Formula  Symmetry  System  Method  Remark  γ_surf [J/m^2]
BiGaO₃  R3̄  (112̄0) surface plane, slab thickness = 10.3 Å  HISS  doubtful: it includes the strain energy of another functional's geometry  0.7